{"compound": "aqueous-phase scission of the gallium–phosphorus bond in Ga(OH)2(H2O)-PH2 (a molecular model for GaP) by HCl", "system": "3 extra explicit H2O, [preassociated etchant] = 1 M, via initial coordination of the entering group to the metal", "method": "B3LYP-D4/C-PCM", "remark": "this method missed its lab check; the metal has fewer neighbors than in many solids, so may react far more easily than its film; the metal may hold too few waters; ωB97M-V's barriers on metals are below measured ones", "Gibbs energy rise at 25 °C (between the two points that set ωB97M-V's barrier) [kJ/mol]": 63.1}
{"compound": "Ni vacancy on Ni/Si-terminated fluorite NiSi2(331)", "system": "bulk-terminated, minimum-surface-energy termination", "method": "GGA-PBEsol", "remark": "not checked against measurements; its lowest form is Si vacancy plus Si on Ni's site; which defect holds an off-stoichiometry is unsure; this ideal face wouldn't be stable in equilibrium", "effective formation energy (against the bulk, stoichiometric crystal at 300 °C) [eV]": 0.19}
{"compound": "the reaction Al(CH3)3Cl* → Al(CH3)2Cl* + CH3* on Cu(111)", "method": "rev-vdW-DF2", "Al-C distance in the transition state (breaking bond) [Å]": 3.31, "magnitude of the transition state's imaginary frequency (rigid slab) [cm-1]": 34, "net Bader charge on the adsorbate in the transition state [e]": -0.37, "zero-point correction to the forward barrier [eV]": 0.02}
{"compound": "h-BN-like AlN with 33.3% Gd substitution on the cation sublattice, layers constrained to be planar", "system": "εxx = εyy = -1% referred to the wurtzite phase's (0001) plane, one SQS realization, Al32Gd16N48", "method": "GGA-PBEsol", "remark": "the same calculation in HSE06 missed its lab check; 4f levels left out", "calculated band gap (counting any defect levels) [eV]": 1.66}